Ge3≡Ge• dangling bond near the Al2O3/Ge(001) interface, 0.7 Å into the Ge from interface 1, the upper (001) face of Ge against Al2O3, total charge 0, reaction: Ge-H + H′2 → Ge-H′ + HH′
functional: HSE06
remark: one path at one site in one model; an end point may not be fully relaxed; the path dips below its start; not checked against measurements
ΔE_rxn: 0.00 eV

a Si dangling bond (backed by two Si and one O) near the interface of Al2O3 on Si(001), 0.6 Å into the Si from interface 2, the lower (001) face of Si against Al2O3, total charge 0, reaction: Si• + HCl → Si-Cl + H
functional: HISS
remark: one path at one site in one model; the released atom ends up bonded, not free; an end point may not be fully relaxed; not checked against measurements
ΔE_rxn: -1.33 eV

oxygen vacancy (V_O) close to the interface between amorphous HfO2 and amorphous SiO2 (model 2), 0.3 Å into the amorphous HfO2 from interface 1, total charge 0, reaction: the O vacancy + H2 → 2 H on its cations
functional: r2SCAN
remark: one path at one site in one model; the H2 is bound to the site; may include a change elsewhere in the stack; the start was held apart, and is no minimum; not checked against measurements
ΔE_rxn: -1.30 eV

near-interface O vacancy in the nitrided SiO2/4H-SiC system on the polar (0001) and (000-1) faces, 0.6 Å into the amorphous SiO2 from interface 2, the C face, (000-1), of 4H-SiC against nitrided SiO2, total charge +1, reaction: among the atoms of Si-H-C, a step that breaks C-H and forms C-Si and O-H
functional: HISS
remark: one path at one site in one model; the products have a lower arrangement; not checked against measurements
ΔE_rxn: -0.46 eV

Ga dangling bond back-bonded to three N atoms near the interface of SiO2 on the polar faces of GaN, 0.7 Å into the GaN from interface 1, the Ga face, (0001), of GaN against SiO2, total charge 0, reaction: among the atoms of Ga-Cl + H2O, a step that breaks Ga-O, Ga-O and Ga-Cl and forms Ga-Cl, Ga-O and Ga-O
functional: r2SCAN
remark: one path at one site in one model; not checked against measurements
ΔE_rxn: -0.37 eV

Ge dangling bond back-bonded to two Ge and one O near the SiO2/Ge(001) interface, 0.6 Å into the Ge from interface 1, total charge 0, reaction: Ge• + HCl → Ge-Cl + H
functional: RPBE
remark: one path at one site in one model; the released atom ends up bonded, not free; an end point may not be fully relaxed; may include a change elsewhere in the stack; the path dips below its start; not checked against measurements
ΔE_rxn: 0.53 eV

Ga dangling bond back-bonded to three N atoms near the interface of SiO2 on the polar faces of Al0.25Ga0.75N, 0.6 Å into the Al0.25Ga0.75N from interface 1, the metal face, (0001), of Al0.25Ga0.75N against SiO2, total charge 0, reaction: among the atoms of Ga• + HCl, a step that breaks Ga-Cl, Ga-H, Ga-O and Cl-H and forms Al-Cl and O-H
functional: LC-ωPBE
remark: one path at one site in one model; not checked against measurements
ΔE_rxn: -0.89 eV

regular near-interface Hf-O bond for (100)-oriented orthorhombic Hf0.5Zr0.5O2 on amorphous SiO2, 0.2 Å into the orthorhombic Hf0.5Zr0.5O2 from interface 1, total charge 0, reaction: among the atoms of Hf-O + HF, a step that breaks Zr-O, Hf-O, Hf-O, Hf-O, Si-O and F-H and forms Zr-O, Hf-O, Hf-O, Si-F and O-H
functional: r2SCAN
remark: one path at one site in one model; an end point may not be fully relaxed; the path dips below its end; not checked against measurements
ΔE_rxn: -0.08 eV